Formula; Symmetry; Case; Theory; Electronic density of states near the Fermi level (within about 0.2 eV) [states/eV per atom]; Elastic stiffness c11 [GPa]; Elastic stiffness c12 [GPa]; Elastic stiffness c13 [GPa]; Elastic stiffness c33 [GPa]; Elastic stiffness c44 [GPa]
AgAl3; P63/mmc; on the lattice of RuAl3; PBEsol; 0.438; 177.3; 221.8; 101.8; 190.4; 8.42